| Formula | Space group | System | Functional | Remark | Result |
|---|---|---|---|---|---|
| Co | Fm-3m, #225 | in tension along [100], other stresses relaxed | DFT (PBEsol) | past the first instability in PBEsol | volume change at 30% tensile strain 15.5 %; volume change at 32.5% tensile strain 16.8 %; volume change at 35% tensile strain 18.3 %; volume change at 37.5% tensile strain 20.0 %; volume change at 40% tensile strain 21.8 %; volume change at 42.5% tensile strain 23.4 % |
| Ru | P6<sub>3</sub>/mmc, #194 | in biaxial tension in (11-20), equal strains in the plane, free along its normal | r2SCAN meta-GGA | - | dilatation (V − V<sub>0</sub>)/V<sub>0</sub> at ε<sub>biaxial</sub> = 0.8% 1.1 %; dilatation (V − V<sub>0</sub>)/V<sub>0</sub> at ε<sub>biaxial</sub> = 2% 2.8 %; dilatation (V − V<sub>0</sub>)/V<sub>0</sub> at ε<sub>biaxial</sub> = 4% 5.9 %; dilatation (V − V<sub>0</sub>)/V<sub>0</sub> at ε<sub>biaxial</sub> = 6% 9.0 % |
| Ti2AlC | P63/mmc | MAX-phase structure, in shear on (10-10) along [-12-10], other stresses relaxed | r2SCAN meta-GGA | - | shear-induced dilatation at 1.4% shear strain 0.0 %; shear-induced dilatation at 3.5% shear strain 0.0 %; shear-induced dilatation at 7% shear strain 0.2 %; shear-induced dilatation at 10.5% shear strain 0.3 %; shear-induced dilatation at 14% shear strain 0.5 %; shear-induced dilatation at 17.5% shear strain 0.7 % |
| ZrN | Fm-3m, #225 | in shear on (111) along [1-10], other stresses relaxed | r2SCAN meta-GGA | - | shear-induced dilatation at 1.4% shear strain 0.0 %; shear-induced dilatation at 3.5% shear strain 0.1 %; shear-induced dilatation at 7% shear strain 0.3 %; shear-induced dilatation at 10.5% shear strain 0.8 %; shear-induced dilatation at 14% shear strain 1.4 %; shear-induced dilatation at 17.5% shear strain 2.2 % |